First-principles data

Compound; Symmetry; Functional; Mean density of states in a window of roughly ±0.2 eV centred on E_F [states/eV per atom]
Cu2Ir2Pt; C2/m; DFT (r2SCAN); 0.694